* WGeSi(110) surface [I4mm, tetragonal], t_film = 4.6 Å: DFT (PBEsol) vacuum work function 4.56 eV
* Al [Fm3̄m, cubic]: DFT (PBEsol) DOS near EF (about ±0.4 eV) 0.405 states/eV per atom
* SnGeO₄ [P2₁/c, monoclinic]: PBE+D3(BJ) (remark: doubtful: it includes the strain energy of another functional's geometry) formation energy from the elements -1.59 eV per atom
* CdHg₂STe₂ [P3m1, trigonal]: Stillinger-Weber (force field) B0 47 GPa